Computed values

- Mo₄S₇Te (space group #156): rVV10 (remark: doubtful: the gap is so narrow that the bands may be crossed or inverted) calculated smallest direct gap 0.687 eV
- Zr₂RuCo (space group #166): r²SCAN (remark: not the ground state) enthalpy of formation -0.48 eV per atom
- C₅H₈Te₃ (space group #15), at 4 GPa: HSE06+D3 electron effective mass 0.53 m0
- Ni5Cu3 (space group Cmmm): HSE12s calculated band gap 0.00 eV